Relaxed structures from a DFT study of Sn on Ga's site near the interface of amorphous Al2O3 on amorphous InGa3Zn2O8

They can include metastable forms and reference structures, such as a clean host or a free molecule. Learned potentials proposed many of the starting structures, and made any amorphous part.

A periodic cell (Al104Ga59In20O316SnZn40, charge +1), relaxed in HSE06:
540
Lattice="11 11 0 -11 11 0 0 0 25.3497" pbc="T T T"
Ga -2.634 3.937 0.22
O -3.139 9.365 0.219
O 7.861 9.367 0.215
Ga -2.637 14.94 0.221
O 0.272 9.901 0.276
O 0.267 20.898 0.267
In 2.525 3.9 0.404
In 2.527 14.9 0.404
O -5.396 7.195 0.699
O 5.597 7.194 0.684
Zn -3.47 11.306 0.702
Zn 7.528 11.309 0.7
Zn -7.425 11.684 0.668
Zn 3.584 11.685 0.673
Ga -1.423 9.084 0.922
Ga -5.463 16.243 0.949
Ga 5.536 16.243 0.944
Ga -1.424 20.085 0.919
Ga 3.441 7.336 0.98
Ga 3.435 18.337 0.978
O -2.057 5.49 1.143
O 3.681 5.467 1.118
O -2.06 16.494 1.142
O 3.68 16.469 1.118
In -0.027 6.19 1.232
O 1.511 7.716 1.173
O -5.212 14.19 1.198
O 5.784 14.189 1.196
In -0.029 17.192 1.228
O 1.506 18.717 1.168
O -2.021 2.858 1.595
O -2.024 13.862 1.597
O 0.333 0.991 1.727
Zn -0.071 2.879 1.652
O -7.726 10.124 1.74
O 3.277 10.123 1.743
O 0.336 11.996 1.734
O -8.037 13.306 1.67
O 2.965 13.308 1.672
Zn -0.075 13.883 1.656
Zn -9.569 9.696 1.878
Zn 1.434 9.69 1.885
O -2.027 10.54 2.141
O 8.971 10.541 2.139
O -4.72 11.361 2.199
O 6.275 11.36 2.196
O 0.737 4.483 2.337
O -1.131 7.799 2.32
O 0.733 15.488 2.339
O -1.129 18.801 2.319
Ga -4.956 13.106 2.617
Ga 6.041 13.105 2.615
O -7.076 7.821 2.748
O -5.017 5.522 2.78
Zn -2.705 6.416 2.763
O 3.929 7.819 2.751
O -5.017 16.526 2.782
Zn -2.703 17.421 2.762
O -3.759 8.006 3.098
O 7.241 8.009 3.092
Ga -0.718 11.387 3.128
Ga 10.281 11.39 3.126
Zn -2.318 3.678 3.272
Ga -5.394 7.298 3.318
Ga 5.609 7.3 3.329
Zn -2.321 14.679 3.274
Ga -7.156 9.886 3.451
Ga 3.846 9.887 3.453
In -3.718 10.011 3.472
In 7.282 10.014 3.471
Ga -8.174 13.029 3.455
Ga 2.822 13.027 3.456
O 0.368 9.843 3.587
O 0.369 20.848 3.583
O 0.939 6.736 3.884
O -3.725 13.458 3.947
O 7.276 13.457 3.94
O -6.349 13.559 3.856
O 4.648 13.554 3.857
Zn -6.23 15.594 3.909
Zn 4.77 15.59 3.905
O 0.941 17.74 3.893
Ga -0.299 8.086 3.954
Ga -0.295 19.093 3.952
Ga 1.253 4.827 4.072
O -8.13 11.368 4.135
O 2.868 11.365 4.138
Ga 1.254 15.83 4.072
O -1 1.837 4.28
O -2.312 5.244 4.302
Zn 2.792 7.143 4.287
O -1 12.835 4.283
O -2.309 16.247 4.299
Zn 2.797 18.144 4.29
O -5.588 9.753 4.383
O 5.414 9.751 4.385
O 1.757 2.966 4.574
O 1.752 13.963 4.574
O 3.095 5.22 4.667
O 3.095 16.216 4.664
O -8.052 8.925 5.01
O 2.949 8.92 5.011
O -2.388 10.677 4.956
O 8.611 10.68 4.954
O -5.873 7.218 5.144
Zn -9.407 10.348 5.106
Zn 1.593 10.342 5.107
O 5.138 7.217 5.154
Ga -2.697 12.522 5.212
Ga 8.3 12.525 5.208
O -0.977 8.029 5.628
Ga -5.519 13.469 5.558
Ga 5.472 13.467 5.561
O -5.098 15.276 5.626
O 5.896 15.272 5.623
O -0.968 19.04 5.628
O 0.516 4.705 5.815
O 0.519 15.706 5.817
Zn -0.298 2.913 5.859
Zn -0.293 13.911 5.857
Ga -6.399 8.849 5.958
Ga 4.6 8.845 5.959
O -4.36 12.169 6.12
O 6.634 12.169 6.114
In -3.198 4.98 6.2
In -3.191 15.983 6.196
Zn 4.806 5.871 6.435
Zn 4.799 16.873 6.426
O -2.25 2.86 6.498
In 2.44 3.883 6.51
O -2.243 13.859 6.502
In 2.44 14.878 6.508
Zn -0.266 6.342 6.577
Zn -0.245 17.357 6.565
In -1.894 9.573 6.704
In 9.115 9.586 6.705
O 0.591 10.306 6.703
O -6.953 13.46 6.734
O 4.04 13.451 6.74
O 0.594 21.313 6.702
O -6.467 10.438 6.981
O 4.527 10.432 6.981
O -3.91 9.18 7.233
O 7.095 9.194 7.233
O 0.965 2.491 7.448
Ga -4.701 10.82 7.371
Ga 6.291 10.827 7.365
O -1.813 16.75 7.449
O -1.824 5.726 7.468
O 1.314 7.072 7.465
O 0.968 13.487 7.452
O 1.324 18.073 7.485
O 3.617 5.103 7.748
O -4.698 6.01 7.667
O 3.617 16.093 7.743
O -4.681 17.019 7.67
O -6.779 8.043 7.776
O 4.219 8.036 7.782
Ga 0.854 8.764 7.78
Zn -9.481 11.622 7.757
Zn 1.51 11.616 7.754
Ga 0.867 19.769 7.78
O -2.126 11.258 8.094
O 8.882 11.277 8.089
Ga -6.554 12.931 8.439
Ga 4.432 12.926 8.449
O -0.89 8.838 8.465
In -2.954 13.203 8.483
In 8.042 13.223 8.483
O -0.878 19.856 8.466
Zn 2.842 6.702 8.691
Ga -7.131 9.779 8.657
Ga 3.858 9.775 8.658
O -4.875 12.167 8.696
O 6.119 12.17 8.695
Zn 2.86 17.699 8.719
In -4.825 7.827 8.775
In 6.182 7.844 8.768
O -8.949 9.522 8.918
O 2.042 9.499 8.927
O -7.842 11.742 8.878
O 3.145 11.729 8.878
Ga -5.522 15.838 8.957
Ga 5.436 15.834 8.95
O -3.888 3.986 9.075
O -3.849 14.99 9.061
Ga 0.375 2.75 9.214
Zn -2.235 5.125 9.233
Ga 0.39 13.737 9.222
Zn -2.152 16.07 9.183
O -1.346 3.221 9.544
O -1.331 14.21 9.538
O -5.518 9.703 9.625
O 5.463 9.708 9.63
O -6.497 14.31 9.645
O 0.279 0.894 9.709
O 0.266 11.876 9.709
O 4.474 14.299 9.659
Ga -1.398 10.95 9.8
Ga 9.62 10.971 9.786
O 1.606 3.957 9.87
Ga -1.507 7.906 9.911
O 1.587 14.966 9.888
Ga -1.486 18.945 9.925
O -6.161 6.297 9.976
O 4.936 6.295 10.006
O -3.225 7.314 9.973
O -3.231 18.47 10.019
O -0.959 6.23 10.394
Zn -9.055 11.04 10.357
Zn 1.928 11.031 10.359
O -1.007 17.236 10.396
O 2.099 6.887 10.628
Zn -4.702 11.247 10.562
Zn 6.29 11.252 10.552
O -2.775 12.021 10.569
O 8.225 12.009 10.575
O 2.038 17.923 10.648
Ga 3.1 3.353 10.826
Ga 3.074 14.357 10.845
O -1.202 9.473 10.98
O -1.11 20.515 10.98
In 0.71 5.383 11.2
In 0.685 16.413 11.231
O -8 9.796 11.345
O 2.979 9.793 11.355
O 2.451 12.746 11.524
O -8.531 12.755 11.514
Zn -3.078 17.271 11.61
In -1.84 2.583 11.689
Zn -3.118 6.298 11.744
In -1.835 13.6 11.686
Ga 4.506 6.336 11.786
Ga 4.481 17.339 11.788
Ga 2.218 8.253 11.881
Ga 2.236 19.27 11.916
O -0.01 3.504 12.087
O 3.616 4.65 12.052
O -5.656 12.032 12.075
O 5.351 11.977 12.109
O -0.044 14.584 12.103
O -2.829 15.442 12.136
O 3.582 15.656 12.064
O -2.794 4.43 12.157
O -4.884 6.873 12.431
O 6.182 6.874 12.443
Zn -7.306 11.163 12.522
Zn 3.669 11.161 12.53
O -0.686 1.007 12.825
Ga 1.081 1.55 12.781
Ga -1.126 9.091 12.826
O -0.692 12.071 12.81
Ga 1.085 12.536 12.812
Ga -0.982 20.226 12.83
O -2.282 18.845 12.891
O 3.552 7.455 12.961
O -2.476 7.831 12.966
O 0.651 8.306 12.984
O 3.536 18.453 12.982
O 0.701 19.374 13.063
O 0.669 5.626 13.295
O 0.596 16.694 13.334
Ga 6.212 12.835 13.447
Ga -4.789 12.86 13.424
Ga -4.235 8.221 13.548
O -9.009 11.073 13.506
O 1.981 11.059 13.536
O -2.95 13.112 13.621
O 8.058 13.078 13.645
Sn 6.97 8.184 13.724
O 6.018 14.642 13.707
O -4.996 14.668 13.736
Al -3.157 4.081 13.848
O -4.413 10.014 13.784
Zn -6.894 15.099 13.793
Al -3.178 15.109 13.829
Zn 4.144 15.123 13.793
Al 0.155 4.047 13.852
O 6.624 10.086 13.875
Al 0.139 15.088 13.876
O 1.372 13.813 14.04
O 1.383 2.786 14.051
Al 0.713 7.048 14.268
Al 0.696 18.094 14.337
O -1.269 10.021 14.407
O 9.691 10.022 14.461
O -1.454 4.014 14.609
Ga -1.546 11.94 14.563
Ga 9.461 11.951 14.6
O -1.493 15.069 14.623
O -3.482 5.596 14.813
Al -7.232 7.499 14.827
Al 3.728 7.483 14.797
O -3.521 16.679 14.767
O 4.201 5.687 15.037
O 4.224 16.704 15.029
O -5.198 7.607 15.107
O 5.688 7.588 15.148
O -7.58 9.304 15.09
O 3.374 9.27 15.117
Al -8.939 10.478 15.131
O -5.458 12.343 15.124
Al 2.027 10.473 15.17
O 5.545 12.37 15.169
O 2.104 6.802 15.268
O -0.652 7.279 15.316
Al -4.495 10.822 15.315
O 2.114 17.816 15.28
Al 6.502 10.882 15.438
O -0.674 18.304 15.423
O 3.329 3.418 15.531
O 3.324 14.435 15.528
Al -5.102 5.794 15.641
Al -2.207 6.492 15.747
Al -5.138 16.744 15.673
Al 1.513 2.505 15.826
Al 1.507 13.523 15.816
Al -2.221 17.463 15.77
O -0.422 1.909 15.887
O 0.855 4.292 15.88
Al 2.545 5.123 15.874
O 8.143 8.204 15.911
Al -1.019 8.996 15.897
O -2.904 11.36 15.906
O -0.443 12.921 15.85
O 0.846 15.308 15.864
Al 2.557 16.138 15.861
O 8.113 11.368 15.974
Al -1.028 20.029 15.986
O 0.725 20.661 16.009
O -2.685 8.223 16.099
O 0.686 9.664 16.053
O -8.658 11.951 16.051
O 2.321 11.964 16.055
Al -6.169 13.672 16.173
Al 4.824 13.715 16.202
Al -1.126 3.574 16.393
Al -1.162 14.547 16.39
O -5.212 9.793 16.525
O 5.741 9.785 16.55
O -5.134 15.105 16.506
O 5.861 15.137 16.508
Al -6.877 9.352 16.736
Al -4.352 8.215 16.752
Al 6.527 8.176 16.812
Al 4.073 9.34 16.762
O -1.936 5.189 16.945
O -2.829 2.885 16.971
O -6.906 7.64 17.009
O -2.848 13.849 16.979
O -1.987 16.161 16.95
O 4.15 7.641 17.092
O -4.235 6.378 17.182
O -4.268 17.358 17.196
Al -3.609 4.435 17.372
Al -3.628 15.381 17.412
Al -2.949 12.182 17.481
Al 8.058 12.237 17.52
O 2.654 5.303 17.615
O -8.034 10.195 17.637
O 2.924 10.202 17.64
O 2.646 16.308 17.606
O -6.593 12.934 17.671
O 4.383 12.95 17.684
Al 1.225 20.637 17.733
O 1.645 2.57 17.772
Al 1.177 9.625 17.793
O 1.623 13.583 17.768
Al -8.219 12.026 17.914
Al 2.755 12.03 17.923
O -0.79 20.134 18.011
Al 2.924 17.983 18.143
O -0.567 3.484 18.201
Al 2.941 6.967 18.178
O 1.492 7.957 18.235
O -0.701 9.122 18.161
O -0.599 14.474 18.194
O 1.457 18.974 18.218
O -4.371 11.601 18.343
O 6.621 11.614 18.333
Al 1.283 15.341 18.345
Al 1.28 4.34 18.358
Al 0.033 1.815 18.531
O -4.061 8.532 18.479
O 6.948 8.522 18.488
O -1.538 11.819 18.479
O 9.468 11.849 18.5
Al 0.014 12.815 18.546
O 0.22 5.741 18.608
O -10.018 11.206 18.565
O 0.986 11.234 18.589
O 0.207 16.73 18.572
Al -3.655 6.833 18.949
Al -0.16 18.43 18.941
Al -1.437 5.073 18.964
Al -0.155 7.447 18.973
Al -1.44 16.056 18.959
Al -3.659 17.815 18.966
O -3.394 4.788 19.093
O -1.91 6.87 19.094
O -3.401 15.786 19.112
O -1.911 17.868 19.056
Al -5.767 12.541 19.221
Al 5.219 12.548 19.225
Al 9.558 10.266 19.318
Al -4.529 10.048 19.411
Al 6.464 10.054 19.425
Al -1.44 10.263 19.361
O -6.195 9.355 19.631
O 4.795 9.357 19.626
O -7.513 11.93 19.666
O 3.481 11.928 19.675
O 3.55 6.788 19.8
O 3.534 17.806 19.768
O 1.977 4.249 20.08
O -4.96 6.436 20.087
O 6.044 6.433 20.11
O -4.943 13.903 20.137
O 6.053 13.908 20.135
O 1.968 15.259 20.07
O 0.587 1.895 20.238
O -2.936 10.1 20.23
O 8.074 10.109 20.211
O 0.567 12.917 20.253
Al -9.91 11.145 20.46
Al 1.08 11.168 20.483
Al 6.23 15.697 20.529
Al -6.005 7.836 20.621
Al 4.99 7.838 20.628
O -8.8 9.738 20.583
O 2.175 9.744 20.587
O -5.2 11.456 20.63
O 5.809 11.46 20.625
Al -4.782 15.69 20.554
O -1.122 4.703 20.684
O 0.279 7.497 20.691
Al -7.126 10.466 20.673
Al 3.853 10.456 20.677
O -1.126 15.71 20.678
O 0.278 18.493 20.657
O -0.449 21.302 20.739
Al 3.029 5.491 20.846
O -0.467 10.351 20.789
Al 3.03 16.504 20.82
Al 1.398 3.03 21.249
Al 1.397 14.046 21.251
O 4.453 4.582 21.4
O 4.452 15.6 21.385
Al 0.137 5.827 21.544
Al 1.811 8.157 21.539
O 6.353 8.636 21.532
Al -4.333 12.805 21.489
Al 6.665 12.815 21.485
Al 0.133 16.832 21.536
Al 1.819 19.151 21.523
O -4.651 8.611 21.559
O 1.893 6.259 21.943
O -7.315 8.202 21.872
O 3.681 8.233 21.875
Al -3.294 9.582 21.889
Al 7.711 9.599 21.875
O 1.887 17.26 21.923
O -3.732 4.884 22.031
O -2.66 13.353 21.977
O 8.339 13.356 21.97
O -3.73 15.878 22.041
Al -2.047 4.22 22.145
Al -2.043 15.221 22.148
O -9.908 11.398 22.255
O 1.102 11.417 22.275
O -8.232 13.437 22.256
O 2.77 13.46 22.257
O 0.511 3.987 22.395
O 0.499 14.997 22.395
O -7.001 10.929 22.479
O 4 10.943 22.475
Al -0.282 10.191 22.597
Al -0.283 21.177 22.571
O -1.811 9.063 22.717
Al -6.783 14.367 22.665
Al 4.221 14.391 22.659
O -1.811 20.066 22.701
O -1.131 6.033 22.773
O -3.805 11.111 22.84
O 7.198 11.118 22.834
O -5.293 13.438 22.847
O 5.706 13.45 22.843
O -1.137 17.045 22.759
O 0.904 8.841 23.039
Al -8.44 11.81 23.034
Al 2.571 11.833 23.044
O 0.901 19.827 23.023
Al -4.349 5.776 23.44
O -5.916 6.404 23.414
O 5.086 6.42 23.383
Al -4.352 16.779 23.442
Al -1.671 7.479 23.544
Al -6.709 7.922 23.475
Al 4.287 7.932 23.476
Al -5.538 10.819 23.514
Al 5.465 10.827 23.507
Al -2.472 12.37 23.466
Al 8.532 12.379 23.462
Al -1.674 18.485 23.537
O -1.679 3.765 23.937
O -0.971 11.485 23.872
O 10.03 11.482 23.855
O -1.679 14.779 23.942
O -3.344 7.121 24.023
O -3.347 18.128 24.017
Al 0.086 3.969 24.065
O -5.53 9.152 24.118
O 5.472 9.159 24.109
Al 0.086 14.972 24.068
O -6.891 14.48 24.419
O 4.11 14.487 24.416
O 2.963 8.036 24.633
O 2.961 19.035 24.628
O -8.858 11.547 24.685
O 2.151 11.558 24.694
O -4.305 4.595 24.827
Al 1.127 8.399 24.779
Al -5.237 13.587 24.772
Al 5.764 13.593 24.768
O -4.309 15.601 24.829
Al 1.125 19.396 24.77
O -5.831 11.859 24.905
O 5.17 11.865 24.9
O -3.421 12.91 24.866
O 7.58 12.91 24.864
O 0.966 5.15 25.011
O -0.658 7.71 24.984
Al -4.35 8.198 25.049
Al 6.649 8.204 25.044
O 0.968 16.154 25.009
O -0.662 18.71 24.977
O 0.56 2.594 25.062
O 0.562 13.599 25.067
Al 0.434 0.753 25.211
Al 0.441 11.757 25.221
